Simulation summary

1. α-quartz SiO₂: DFT-PBE energy relative to the P6322 structure 4.49 meV/atom